At the DFT-r2SCAN level, La₆PtSn₂ (P6̄2m, no. 189) shows a minimum La–Pt interatomic distance of 3.05 Å and a minimum La–Sn interatomic distance of 3.38 Å.

At the DFT-r2SCAN level, NbFeB₄ (P6/mmm, no. 191) shows an electric field gradient V_zz at Nb of 5.22 ×10²¹ V/m², a Nb quadrupolar asymmetry parameter η_Q of 0.25, a modulus of the niobium nuclear quadrupole coupling e²Qq/h of 40.4 MHz, a highest nuclear quadrupole resonance frequency of niobium of 6.70 MHz, an electric field gradient V_zz at Fe of -5.95 ×10²¹ V/m² and a Fe quadrupolar asymmetry parameter η_Q of 0.75.

At the DFT-r2SCAN level, AgCu₂TeSe (P2₁/m, no. 11) shows a ħω_p of 3.11 eV, an rms band velocity at the Fermi level of 4.35 ×10⁵ m/s, a ρλ of 24.0 ×10⁻¹⁶ Ω m², a min. plasma freq. of 1.43 eV, a plasma frequency along the direction where it is highest of 3.70 eV and a resistivity × MFP along the best axis of 15.8 ×10⁻¹⁶ Ω m².

According to DFT-r2SCAN, Sc₅Re₂C₇ (Cmmm, no. 65) has a real part of the relative permittivity at 633 nm of 9.0 and an imaginary relative permittivity (2nk) at 633 nm of 15.

At the DFT-r2SCAN level, Ca₃LaRhO₆ (R3̄c, no. 167) shows a minimum Rh–O interatomic distance of 2.08 Å, a minimum La–O interatomic distance of 2.40 Å and a minimum Ca–O interatomic distance of 2.48 Å.

According to DFT-r2SCAN, TiIr3Zn2 (Cmmm) has a shear modulus of 109 GPa, an elastic modulus of 285 GPa, a Poisson ratio of 0.30, a density ρ of 15.1 g/cm³, a bulk modulus (K) of 241 GPa and an A^U of 0.36.

At the r2SCAN+rVV10 shifted to the HSE06 gap level, SrS₃ (Aea2, no. 41) shows a real part of the refractive index for E ∥ a at 589 nm of 2.35, a refractive index along the b axis at 589 nm of 2.47 and a refractive index n_c at 589 nm of 2.37.

At the r2SCAN+rVV10 level, Y₈P₃Te₃Se (R3̄m, no. 166) shows a DOS at E_F of 0.38 per eV per atom.